First-principles data

orthorhombic CuSe, uniaxially strained by +2.25% along [001], zero transverse strain / DFT (r2SCAN) / average DOS within approximately ±0.4 eV of the Fermi level 0.336 states/eV per atom / E_strain 3.467 meV per atom / uniaxial stress (tension positive) 2.570 GPa
ordered Hf₀.₂₅Ti₀.₇₅Si₀.₇₅Ge₀.₂₅ in Pm / DFT (PBEsol) / atomic volume 15.4 Å³ per atom
FePdNiPt in P4/mmm, (001) plane strained biaxially by +2.4% / MACE-MPA-0 (machine-learned potential) / atomic volume 14.0 Å³ per atom
GeSb₂Te₄, two-dimensional crystal / DFT (r2SCAN) / average two-dimensional elastic modulus E_2D 92.76 N/m
Ta₃SnS₆ in P6₃/mcm, (0001) plane strained biaxially by -1% / revPBE / average DOS within approximately ±0.4 eV of the Fermi level 0.267 states/eV per atom
TiO₂ in P6₂22 / DFT (r2SCAN) / mass density 2.245 g/cm^3 / mean NN distance 1.808 Å / unit cell dimension a 5.710 Å / cell parameter along the c axis 6.274 Å / ⟨d_NN⟩ (Ti site, 4-fold coordination) 1.808 Å; vs measured: TiO2 (rutile, P42/mnm): density 4.25 g/cm³ (from X-ray cell)
ordered Cd₀.₂Zn₀.₈Se in I-4m2, (001) plane strained biaxially by +2.4% / Stillinger-Weber (force field) / E_strain 8.779 meV per atom / mean in-plane stress σ_∥ (positive = tensile) 2.447 GPa
ordered Ga₀.₈₇₅Al₀.₁₂₅P₀.₃₇₅As₀.₆₂₅ in Cm / DFT (PBEsol) / min. As–1NN distance 2.423 Å / longest As–X distance (X = first-shell neighbor) 2.469 Å
Sc2InN3 in P4/mmm, +4.5% uniaxial strain along [001], other dimensions held / DFT (PBEsol) / lowest optical phonon frequency at Γ (imaginary shown as negative) 86.81 1/cm
FeCoPtNi in Pmmm, -1.5% uniaxial strain along [010] / MACE-MPA-0 (machine-learned potential) / atomic volume 12.6 Å³ per atom
RuCoNiAl3 in P4mm, on the lattice of RuIrNiAl3 / DFT (PBE) / directionally averaged resistivity–mean free path product 14.82 10⁻¹⁶ Ω m² / ab-plane ρ × λ 11.86 10⁻¹⁶ Ω m² / bulk resistivity × MFP, c direction 29.63 10⁻¹⁶ Ω m²
B3 ZnO / GW (G₀W₀@PBE) / calculated bandgap energy 1.67 eV; vs measured: band gap 3.27 eV (zinc blende)
rocksalt ZrC / DFT (PBEsol) (remark: without LO-TO splitting) / maximum zone-center phonon frequency (no LO-TO splitting) 440 1/cm; vs measured: zone-centre TO phonon 13 THz, or 434 cm⁻¹ (zone-centre optical mode, TO and LO not distinguished)
SrNbO3 in Pm-3m, at 20 GPa / DFT (r2SCAN) / unit cell dimension a 3.922 Å / mass density 6.289 g/cm^3 / mean NN distance 2.124 Å / ⟨d_NN⟩ (Nb site, 6-fold coordination) 1.961 Å; vs measured: SrNbO3 (cubic perovskite, Pm-3m) at ambient pressure: a = 4.023 Å
ordered Cd₀.₂Hg₀.₈S in I-4m2 / PW91 / formation energy -0.41 eV/atom
D022 NbAl3 in I4/mmm, +1.5% biaxial strain in the (001) plane / MS2 / average DOS within approximately ±0.2 eV of the Fermi level 0.123 states/eV per atom / E_strain 7.263 meV per atom / mean in-plane stress σ_∥ (positive = tensile) 4.752 GPa
Zn4S2SeTe in P3m1, P3m1 order with 30% unlike pairs / DFT (PBE) / mass density 4.750 g/cm^3 / mean NN distance 2.420 Å / unit cell dimension a 4.030 Å / cell parameter along the c axis 26.46 Å
Bi2TaPO8 in Cm / HSE06+D3(BJ) / calculated bandgap energy 4.15 eV
Ge₃N₄ in P6₃/m, P = 20 GPa / DFT (PBEsol) / unit cell dimension a 7.795 Å / cell parameter along the c axis 3.005 Å / mass density 5.753 g/cm^3 / mean NN distance 1.786 Å / ⟨d_NN⟩ (Ge site, 4-fold coordination) 1.791 Å; vs measured: Ge3N4 (phase not stated) at ambient pressure: density 5.25 g/cm³ (300 K); Ge3N4 (β, P63/m) at ambient pressure: a = 8.032, c = 3.078 Å
MgInAlO₄ in Imma / DFT (PBEsol) / m_e* 0.30 m0
PdPtS2 in P-3m1 / PBE+rVV10L / average DOS within approximately ±0.2 eV of the Fermi level 0.431 states/eV per atom / avg. Fermi velocity v_F 3.902 10⁵ m/s
Sb₂SSeI₂ in Pmn2₁ / SevenNet-0+D3(BJ) (machine-learned potential) / B_0 21 GPa
InAlO3 in R3m, -0.8% uniaxial strain along [0001] / DFT-LDA / E_strain 0.569 meV per atom / uniaxial stress (tension positive) -2.143 GPa
Sc2GeSi in Amm2, -0.5% biaxial strain in the (001) plane / DFT (PBE) / atomic volume 18.5 Å³ per atom